| crystal | symmetry | functional | energy of formation [eV/atom] |
|---|---|---|---|
| Ca2CrO7P | Cm | r²SCAN+U | -2.77 |
| Br8Mn7O18Sb10 | P-1 | r²SCAN+U+rVV10 | -1.54 |
| Y(OH)2Cl | P21/m | r²SCAN+rVV10 | -2.36 |
| Cr2MgO10P2 | P-1 | r²SCAN+U | -2.38 |